At the BEEF-vdW level, the (10-11) surface plane of Ir3Rh3Pt (space group R-3) (11.2 Å thick film) shows a work function of 5.1 eV. At the optB88-vdW level, the (101) surface plane of HfPt2 (space group I4/mmm) (12.7 Å thick film) shows a work function of 5.0 eV. According to r²SCAN, a (101) film of Lu2BiO2 (about 7 Å thick (on the ordered crystal's own axes), with Y for the outermost Lu) (remark: doubtful) has a work function of 2.6 eV. According to GGA-PBEsol, a (10-10)-oriented film of Hf2Ni4ZnIn (approximately 7 Å thick, with Co on the outermost Ni sites) has a work function of 4.3 eV. According to HSE, the (110) surface plane of SrCa3Zn2 (space group P4mm) (10.5 Å thick film) has a work function of 2.9 eV. At the r²SCAN level, the (10-10) surface plane of Hf6GaBi2 (space group P-62m) (6.6 Å thick film) shows a work function of 3.9 eV. According to r2SCAN+rVV10, the (10-10) surface plane of Zr2Ga (space group P63/mmc) (12.5 Å thick film) has a work function of 3.8 eV. At the HSE level, the (110) surface of CoNi5Cu4 (space group P4/mmm) (5.2 Å film) (remark: doubtful: the cells may be in different spin or electronic states, so their differences needn't come from the stated change) shows a work function of 4.3 eV. According to rMS-RPBEl, the (100) surface plane of ScPtPdZn (space group I-4m2) (8.2 Å thick film) has a work function of 3.9 eV. According to r²SCAN, a (001)-oriented film of Sc3Se (approximately 8 Å thick, with In on the outermost Sc sites) has a work function of 3.9 eV. At the HSE level, the (10-10) surface plane of NbTi2C3 (space group P-3m1) (5.3 Å thick film) shows a work function of 3.9 eV. According to optB88-vdW, the (110) surface plane of CaYPt2 (space group Fm-3m) (4.9 Å thick film) (remark: doubtful) has a work function of 2.5 eV.